Calculated properties

Crystal & Symmetry & Theory & Remark & Highest Γ-point phonon frequency [cm⁻¹] \\
\hline
trigonal Fe$_{2}$Zn$_{3}$ & P$\bar{3}$m1 & PET-OMat-S (machine-learned potential) & without LO-TO splitting & 277 \\